Calculated properties

## 3C-silicon carbide, Cr_C
r2SCAN meta-GGA results
d_min(Cr–C), q = +3: 1.94 Å
off-center distance of the Cr dopant, charge state +3: 1.71 Å
d_min(Cr–C), q = +2: 2.00 Å
off-center distance of the Cr dopant, charge state +2: 1.57 Å
d_min(Cr–C), q = +1: 2.13 Å
off-center distance of the Cr dopant, charge state +1: 1.38 Å